Computed values

- clean Co(0001) surface, surface Co atom (bonded to 9 Co, and to Al of the adsorbate; 0.1 Å below the adsorbate-free surface's top heavy atom; one of 2 alike) beside the adsorbed product of the step AlCl3 → AlCl2* + Cl*, areal coverage of 1.19 per square nanometer: PBEsol ΔSCF on r2SCAN+rVV10 geometries (remark: its lab check passed, but had no case like this; the product may have lower forms; about the mean of a spin-split line) Co 2p3/2 binding energy shift relative to the substrate peak -0.10 eV